First-principles data

Compound  Symmetry  Case  Method  Result
Ag₂Ga₃Zn₃  R32, #155  -  PET-OMat-S (machine-learned potential)  average volume per atom 16.9 Å3/atom
Ba₂NbO₄  I4/mmm, #139  -  WC  electronic density of states near the Fermi level (within about 0.2 eV) 0.380 states/eV per atom
TaNiGe  P4/nmm  -  SevenNet-0 (machine-learned potential)  GH 35.24 GPa; Young's modulus (Voigt–Reuss–Hill average) 99.43 GPa; E − E(Pnma) 5.34 meV/atom; ν (Hill average) 0.411; polycrystalline longitudinal sound velocity 4.414 km/s; transverse sound velocity vt of the polycrystalline aggregate 1.719 km/s
InTe  Fm-3m  -1.2% uniaxial strain along [111]  DFT-HSE06  electronic density of states near the Fermi level (within about 0.2 eV) 0.435 states/eV per atom; average Fermi velocity 10.53 10⁵ m/s